diffusion of the pair of substitutional S and a vacancy on Al sites along the Σ5 (310)[001] symmetric tilt grain boundary in CsCl-type NiAl by RPBE (remark: not checked against measurements; the defect's lowest form includes an antisite, and might come apart) -> defect formation energy at the boundary minus that of the same defect in bulk NiAl -1.60 eV
Ge(110) with a monolayer of F (one on each outermost Ge atom), etch step (*Ge)GeF3 + H2O(g) → *GeH + GeF3(OH)(g) (H2O breaking the last Ge-Ge back bond; once the site has reacted with 2 F2), simulation box with 1.36 nm² in-plane area by HSE06-D3(BJ)//r2SCAN+rVV10 with a ωB97M-V cluster correction (remark: not checked against measurements; may include the relief of strain in an etched pit; other bonds change too) -> energy of reaction for infinitely separated reactants and products -0.09 eV, reaction energy ΔE_r (free reactants to adsorbed products, desorption excluded) -0.68 eV, E_des of the gaseous product 0.59 eV